Within r2SCAN with spin–orbit coupling, Fr4CdBi2 [R-3m] is found to have a magnitude of the valence-band spin splitting of 0.00 meV, a linear-in-k valence-band spin-splitting parameter of 0.00 eV Å, a CB spin splitting of 0.00 meV and a conduction-band spin-splitting coefficient α of 0.00 eV Å.
Rh7Ir [Fm-3m] was studied in DFT (r2SCAN), where its shear modulus μ equals 171 GPa, its Young modulus equals 429 GPa, its Poisson coefficient equals 0.26, its ρ equals 13.8 g cm⁻³, its bulk modulus −V(∂P/∂V) equals 295 GPa and its universal anisotropy equals 0.26.
Within DFT (r2SCAN), tin-119 Mössbauer spectra of Ru2InSn [P4/mmm] is found to have a δIS (Sn, rel. to CaSnO3 or SnO2) of 1.19 mm/s, a ΔEQ(Sn) of 0.15 mm/s, a principal EFG component Vzz at the Sn site of -1.85 ×10²¹ V/m² and an EFG asymmetry (Sn) of 0.00.
MgAu6Zn5 [Cmmm] was studied in DFT (r2SCAN), where its CIE L* equals 87, its CIELAB a* equals 2, its b* value equals -5 and its C* value in CIELAB color space equals 5.
Within DFT (r2SCAN), Zr3NiPd3As4 [Pm] is found to have an average volume of zirconium atoms by Bader partitioning of 14.0 Å3, an average volume of nickel atoms by Bader partitioning of 13.7 Å3, an average volume of palladium atoms by Bader partitioning of 18.5 Å3 and an average volume of arsenic atoms by Bader partitioning of 21.1 Å3.
Within DFT (r2SCAN), HfZr2NbN [P4/mmm] is found to have an abs. cross section per particle volume (small sphere in water, 400–700 nm) of 15 μm²/μm³ and an abs. cross section per particle volume (small sphere in water, 700–1350 nm) of 4.3 μm²/μm³.
Sc3Ag9Zn2 [Immm] was studied in DFT (r2SCAN), where its abs. cross section per particle volume (small sphere in water, 400–700 nm) equals 24 μm²/μm³ and its abs. cross section per particle volume (small sphere in water, 700–1350 nm) equals 4.3 μm²/μm³.
Cu2CdSnSe2S2 [Fmm2] was studied in GW (G0W0 from HSE06), where its quasiparticle residue at the top of the valence band equals 0.74 and its quasiparticle weight at the conduction band minimum equals 0.79.